Calculated properties

bilayer of MoSiGeN4 (N-Ge-N-Mo-N-Si-N from the bottom) on WSi2N4 midway between AbBcBbA BaAcAaB and AbBcBbA CbBaBbC stacking, stacking listed bottom to top, anions in uppercase, layers strained to a common in-plane lattice constant
functional: rev-vdW-DF2
remark: not checked against measurements
relative energy with respect to AbBcBbA BaAcAaB stacking: 29.79 meV per unit cell
distance from the top atomic plane of the lower layer to the bottom atomic plane of the upper layer: 3.037 angstrom
potential step ΔV (upper minus lower vacuum): 573.2 mV